DFT results

According to DFT (r2SCAN), MnTiO$_3$ (R3c) has a density ρ of 4.70 g cm⁻³, an energy above the convex hull of competing phases of 37 meV/atom and an atomisation energy per atom of 6.08 eV per atom. In experiments on it, the density is 4.68 g/cm³ (LiNbO3 structure (MnTiO3-II)). According to r2SCAN+rVV10, CsScGeSe$_4$ (I$\bar{4}$) has a density ρ of 4.15 g cm⁻³, an energy above the convex hull of competing phases of 81 meV/atom and an atomisation energy per atom of 4.00 eV per atom. At the DFT (r2SCAN) level, Zr4MnSi (P4/mcc) shows a density ρ of 6.23 g cm⁻³, an energy above the convex hull of competing phases of 79 meV/atom, an atomisation energy per atom of 5.49 eV per atom and a DOS(E$_F$) of 0.83 per eV per atom. According to r2SCAN+U+rVV10, (H$_3$O)Fe$_2$O(AsF$_6$)$_4$F (Pmc2$_1$) has a density ρ of 3.55 g cm⁻³ and an energy above the convex hull of competing phases of 25 meV/atom.